formula, space group, case, functional, remark, a_iso(¹⁴N) [MHz], nitrogen-14 anisotropic hyperfine parameter (A∥ − a)/2 [MHz]
β-Si3N4, P63/m, "C on Si's site next to interstitial O, charge -1, spin 1/2, about C1 symmetry, nucleus: N with 3 Si at 1.74 Å, 2.77 Å from the atom with the most spin", r2SCAN on HSE06 geometries, this charge is never the stable one; in a test radical the isotropic part was over 25% off the all-electron value, 5.63, 3.44